Relaxed structures from a DFT study of CHCCHCHCCH2C adsorbed on Ir(100)

They can include metastable forms and reference structures, such as a clean host or a free molecule. Learned potentials proposed many of the starting structures, and made any amorphous part.

A slab (C7H5Ir80), relaxed in rev-vdW-DF2 with the first 48 atoms held:
92
Lattice="10.9144 0 0 0 10.9144 0 0 0 25" pbc="T T F"
Ir 0 0 6
Ir 2.729 0 6
Ir 5.457 0 6
Ir 8.186 0 6
Ir 0 2.729 6
Ir 2.729 2.729 6
Ir 5.457 2.729 6
Ir 8.186 2.729 6
Ir 0 5.457 6
Ir 2.729 5.457 6
Ir 5.457 5.457 6
Ir 8.186 5.457 6
Ir 0 8.186 6
Ir 2.729 8.186 6
Ir 5.457 8.186 6
Ir 8.186 8.186 6
Ir 1.364 1.364 7.929
Ir 4.093 1.364 7.929
Ir 6.822 1.364 7.929
Ir 9.55 1.364 7.929
Ir 1.364 4.093 7.929
Ir 4.093 4.093 7.929
Ir 6.822 4.093 7.929
Ir 9.55 4.093 7.929
Ir 1.364 6.822 7.929
Ir 4.093 6.822 7.929
Ir 6.822 6.822 7.929
Ir 9.55 6.822 7.929
Ir 1.364 9.55 7.929
Ir 4.093 9.55 7.929
Ir 6.822 9.55 7.929
Ir 9.55 9.55 7.929
Ir 0 0 9.859
Ir 2.729 0 9.859
Ir 5.457 0 9.859
Ir 8.186 0 9.859
Ir 0 2.729 9.859
Ir 2.729 2.729 9.859
Ir 5.457 2.729 9.859
Ir 8.186 2.729 9.859
Ir 0 5.457 9.859
Ir 2.729 5.457 9.859
Ir 5.457 5.457 9.859
Ir 8.186 5.457 9.859
Ir 0 8.186 9.859
Ir 2.729 8.186 9.859
Ir 5.457 8.186 9.859
Ir 8.186 8.186 9.859
Ir 1.359 1.369 11.8
Ir 4.094 1.36 11.806
Ir 6.828 1.371 11.81
Ir 9.557 1.372 11.809
Ir 1.347 4.095 11.789
Ir 4.091 4.085 11.818
Ir 6.828 4.095 11.805
Ir 9.548 4.097 11.823
Ir 1.375 6.827 11.831
Ir 4.09 6.83 11.833
Ir 9.552 6.819 11.825
Ir 1.365 9.544 11.808
Ir 4.09 9.549 11.825
Ir 9.56 9.545 11.808
Ir 6.827 9.552 11.803
Ir 6.802 6.829 11.851
Ir 0.005 0.006 13.628
Ir 8.225 0.005 13.625
Ir 0.007 2.733 13.633
Ir 8.182 2.73 13.636
Ir 0.012 5.452 13.636
Ir 8.174 5.451 13.642
Ir 0.01 8.188 13.641
Ir 8.21 8.193 13.64
Ir 2.668 0.015 13.686
Ir 5.579 0.004 13.693
Ir 2.727 2.715 13.687
Ir 5.439 2.71 13.702
Ir 2.694 5.453 13.736
Ir 2.692 8.236 13.742
Ir 5.476 5.446 13.77
Ir 5.539 8.208 13.759
C 4.067 5.85 15.023
C 4.018 0.557 15.095
C 4.037 2.02 15.153
C 3.992 8.17 15.322
C 4.953 10.6 15.748
C 4.941 9.137 15.8
H 4.058 2.53 16.128
C 3.979 6.848 16.12
H 5.652 0.147 16.457
H 5.647 8.753 16.547
H 3.042 6.761 16.694
H 4.837 6.789 16.814

A slab (C7H5Ir80), relaxed in rev-vdW-DF2 with the first 48 atoms held:
92
Lattice="10.9144 0 0 0 10.9144 0 0 0 25" pbc="T T F"
Ir 0 0 6
Ir 2.729 0 6
Ir 5.457 0 6
Ir 8.186 0 6
Ir 0 2.729 6
Ir 2.729 2.729 6
Ir 5.457 2.729 6
Ir 8.186 2.729 6
Ir 0 5.457 6
Ir 2.729 5.457 6
Ir 5.457 5.457 6
Ir 8.186 5.457 6
Ir 0 8.186 6
Ir 2.729 8.186 6
Ir 5.457 8.186 6
Ir 8.186 8.186 6
Ir 1.364 1.364 7.929
Ir 4.093 1.364 7.929
Ir 6.822 1.364 7.929
Ir 9.55 1.364 7.929
Ir 1.364 4.093 7.929
Ir 4.093 4.093 7.929
Ir 6.822 4.093 7.929
Ir 9.55 4.093 7.929
Ir 1.364 6.822 7.929
Ir 4.093 6.822 7.929
Ir 6.822 6.822 7.929
Ir 9.55 6.822 7.929
Ir 1.364 9.55 7.929
Ir 4.093 9.55 7.929
Ir 6.822 9.55 7.929
Ir 9.55 9.55 7.929
Ir 0 0 9.859
Ir 2.729 0 9.859
Ir 5.457 0 9.859
Ir 8.186 0 9.859
Ir 0 2.729 9.859
Ir 2.729 2.729 9.859
Ir 5.457 2.729 9.859
Ir 8.186 2.729 9.859
Ir 0 5.457 9.859
Ir 2.729 5.457 9.859
Ir 5.457 5.457 9.859
Ir 8.186 5.457 9.859
Ir 0 8.186 9.859
Ir 2.729 8.186 9.859
Ir 5.457 8.186 9.859
Ir 8.186 8.186 9.859
Ir 1.37 1.365 11.817
Ir 4.083 1.364 11.79
Ir 6.818 1.364 11.807
Ir 9.548 1.364 11.831
Ir 1.365 4.105 11.802
Ir 4.089 4.103 11.804
Ir 6.833 4.097 11.817
Ir 9.55 4.087 11.835
Ir 1.363 6.822 11.827
Ir 4.09 6.822 11.817
Ir 6.827 6.822 11.822
Ir 9.554 6.822 11.829
Ir 1.365 9.539 11.803
Ir 4.09 9.54 11.804
Ir 6.832 9.547 11.817
Ir 9.55 9.557 11.836
Ir 0.005 5.445 13.64
Ir 2.73 5.452 13.637
Ir 5.457 5.46 13.632
Ir 8.184 5.457 13.646
Ir 0.005 8.199 13.64
Ir 2.73 8.191 13.637
Ir 5.457 8.183 13.632
Ir 8.184 8.186 13.646
Ir 2.749 0.013 13.688
Ir 8.139 0.007 13.719
Ir 2.749 2.717 13.688
Ir 5.442 2.745 13.65
Ir 8.138 2.722 13.719
Ir 5.442 10.898 13.652
Ir 10.912 2.759 13.751
Ir 10.912 10.885 13.752
C 10.495 1.366 15.005
C 3.427 1.365 15.16
C 4.883 1.366 15.154
C 8.128 1.366 15.393
H 2.89 1.363 16.122
C 9.51 1.368 16.106
C 5.707 1.364 16.33
C 7.08 1.364 16.402
H 9.602 0.47 16.745
H 9.601 2.268 16.742
H 5.175 1.361 17.291
H 7.466 1.36 17.429

A slab (C7H5Ir80), relaxed in rev-vdW-DF2 with the first 48 atoms held:
92
Lattice="10.9144 0 0 0 10.9144 0 0 0 25" pbc="T T F"
Ir 0 0 6
Ir 2.729 0 6
Ir 5.457 0 6
Ir 8.186 0 6
Ir 0 2.729 6
Ir 2.729 2.729 6
Ir 5.457 2.729 6
Ir 8.186 2.729 6
Ir 0 5.457 6
Ir 2.729 5.457 6
Ir 5.457 5.457 6
Ir 8.186 5.457 6
Ir 0 8.186 6
Ir 2.729 8.186 6
Ir 5.457 8.186 6
Ir 8.186 8.186 6
Ir 1.364 1.364 7.929
Ir 4.093 1.364 7.929
Ir 6.822 1.364 7.929
Ir 9.55 1.364 7.929
Ir 1.364 4.093 7.929
Ir 4.093 4.093 7.929
Ir 6.822 4.093 7.929
Ir 9.55 4.093 7.929
Ir 1.364 6.822 7.929
Ir 4.093 6.822 7.929
Ir 6.822 6.822 7.929
Ir 9.55 6.822 7.929
Ir 1.364 9.55 7.929
Ir 4.093 9.55 7.929
Ir 6.822 9.55 7.929
Ir 9.55 9.55 7.929
Ir 0 0 9.859
Ir 2.729 0 9.859
Ir 5.457 0 9.859
Ir 8.186 0 9.859
Ir 0 2.729 9.859
Ir 2.729 2.729 9.859
Ir 5.457 2.729 9.859
Ir 8.186 2.729 9.859
Ir 0 5.457 9.859
Ir 2.729 5.457 9.859
Ir 5.457 5.457 9.859
Ir 8.186 5.457 9.859
Ir 0 8.186 9.859
Ir 2.729 8.186 9.859
Ir 5.457 8.186 9.859
Ir 8.186 8.186 9.859
Ir 1.375 1.363 11.801
Ir 4.099 1.368 11.822
Ir 6.822 1.364 11.82
Ir 9.543 1.364 11.798
Ir 1.387 4.104 11.801
Ir 4.084 4.076 11.837
Ir 6.804 4.103 11.802
Ir 9.524 4.095 11.809
Ir 1.362 6.821 11.819
Ir 4.101 6.806 11.808
Ir 6.832 6.829 11.825
Ir 9.54 6.823 11.825
Ir 1.371 9.543 11.8
Ir 4.104 9.546 11.812
Ir 6.833 9.546 11.819
Ir 9.552 9.559 11.836
Ir 5.455 2.735 13.649
Ir 0.01 2.782 13.607
Ir 2.729 5.449 13.644
Ir 8.179 5.446 13.639
Ir 10.911 5.445 13.624
Ir 5.452 5.454 13.636
Ir 5.456 8.18 13.636
Ir 5.483 10.908 13.633
Ir 2.68 2.69 13.734
Ir 0.02 8.175 13.701
Ir 2.739 8.159 13.688
Ir 8.191 8.198 13.651
Ir 2.833 10.908 13.704
Ir 8.227 0.009 13.785
Ir 8.179 2.749 13.758
Ir 0.033 10.883 13.795
C 8.746 1.41 15.031
C 1.42 10.185 15.139
C 0.17 1.557 15.19
C 1.396 8.743 15.19
C 1.584 1.653 15.666
C 2.185 0.317 15.775
C 9.831 1.517 16.079
H 1.409 8.207 16.149
H 1.83 2.397 16.433
H 2.986 0.114 16.493
H 9.728 2.438 16.681
H 9.845 0.642 16.756

A slab (C7H5Ir80), relaxed in rev-vdW-DF2 with the first 48 atoms held:
92
Lattice="10.9144 0 0 0 10.9144 0 0 0 25" pbc="T T F"
Ir 0 0 6
Ir 2.729 0 6
Ir 5.457 0 6
Ir 8.186 0 6
Ir 0 2.729 6
Ir 2.729 2.729 6
Ir 5.457 2.729 6
Ir 8.186 2.729 6
Ir 0 5.457 6
Ir 2.729 5.457 6
Ir 5.457 5.457 6
Ir 8.186 5.457 6
Ir 0 8.186 6
Ir 2.729 8.186 6
Ir 5.457 8.186 6
Ir 8.186 8.186 6
Ir 1.364 1.364 7.929
Ir 4.093 1.364 7.929
Ir 6.822 1.364 7.929
Ir 9.55 1.364 7.929
Ir 1.364 4.093 7.929
Ir 4.093 4.093 7.929
Ir 6.822 4.093 7.929
Ir 9.55 4.093 7.929
Ir 1.364 6.822 7.929
Ir 4.093 6.822 7.929
Ir 6.822 6.822 7.929
Ir 9.55 6.822 7.929
Ir 1.364 9.55 7.929
Ir 4.093 9.55 7.929
Ir 6.822 9.55 7.929
Ir 9.55 9.55 7.929
Ir 0 0 9.859
Ir 2.729 0 9.859
Ir 5.457 0 9.859
Ir 8.186 0 9.859
Ir 0 2.729 9.859
Ir 2.729 2.729 9.859
Ir 5.457 2.729 9.859
Ir 8.186 2.729 9.859
Ir 0 5.457 9.859
Ir 2.729 5.457 9.859
Ir 5.457 5.457 9.859
Ir 8.186 5.457 9.859
Ir 0 8.186 9.859
Ir 2.729 8.186 9.859
Ir 5.457 8.186 9.859
Ir 8.186 8.186 9.859
Ir 1.368 1.354 11.819
Ir 4.085 1.354 11.825
Ir 6.811 1.382 11.802
Ir 9.55 1.365 11.821
Ir 1.369 4.083 11.813
Ir 4.108 4.085 11.808
Ir 6.839 4.102 11.837
Ir 9.547 4.087 11.822
Ir 1.371 6.815 11.8
Ir 4.093 6.824 11.819
Ir 6.81 6.8 11.801
Ir 9.551 6.811 11.801
Ir 1.355 9.549 11.836
Ir 4.092 9.56 11.826
Ir 6.819 9.576 11.809
Ir 9.551 9.557 11.798
Ir 5.468 0.007 13.639
Ir 0.006 2.704 13.634
Ir 2.735 2.73 13.636
Ir 5.46 2.734 13.636
Ir 8.179 2.731 13.649
Ir 5.465 5.457 13.644
Ir 5.47 8.189 13.624
Ir 8.133 8.176 13.607
Ir 0.005 5.354 13.706
Ir 2.756 5.447 13.688
Ir 8.223 5.505 13.732
Ir 2.739 8.166 13.701
Ir 2.716 10.909 13.651
Ir 8.165 0.008 13.757
Ir 0.032 8.155 13.794
Ir 10.905 10.875 13.784
C 9.505 10.358 15.03
C 0.73 6.768 15.139
C 2.172 6.791 15.191
C 9.359 8.021 15.191
C 9.263 6.609 15.669
C 10.597 6.005 15.777
H 2.708 6.778 16.149
C 9.397 9.274 16.079
H 8.517 6.365 16.437
H 10.799 5.206 16.498
H 8.475 9.376 16.681
H 10.272 9.259 16.757
